First-principles data

Stillinger-Weber (force field) gives Hg2ZnS3 [P3m1] (remark: without LO-TO splitting) a highest phonon wavenumber at q = 0 (without LO–TO splitting) of 445 cm^-1.

MACE-MPA-0 (machine-learned potential) gives ordered Ta0.5Nb0.5Co2 [P-3m1] (-2% biaxial strain in the (0001) plane) a cell volume per atom of 12.6 A^3/atom.

Experimentally, Mo (Im-3m) has a C12 of 176 GPa (single crystal, 293 K, ultrasonic). DFT-PBE gives bcc molybdenum (remark: doubtful) an elastic stiffness c12 of 161.0 GPa.

DFT-PBEsol predicts that NiCuAl2 [P4/mmm] (+3% uniaxial strain along [001]) has an a-axis length of 2.852 Å, a length of lattice vector c of 6.064 Å, a volumetric mass density of 5.934 g/cc, a mean NN distance of 2.501 Å, a minimum first-shell distance around Cu of 2.568 Å and a longest Cu–neighbour distance in the first coordination sphere of 3.032 Å.

PET-MAD-S 1.6 (machine-learned potential) predicts that SrCd4La [F-43m] has an incompressibility of 51 GPa.

PBE+U predicts that CrMnO4 [Cmcm] has a largest on-site spin moment of 4.550 Bohr magnetons.

SCAN predicts that ordered Hf0.5Zr0.5O2 [P-4m2] (+1.2% uniaxial strain along [001]) has a calculated lowest direct band-gap energy E_dir of 4.995 eV.

MACE-MPA-0 (machine-learned potential) gives Mn2Ni4MgGa [R-3m] a cell volume per atom of 12.7 A^3/atom.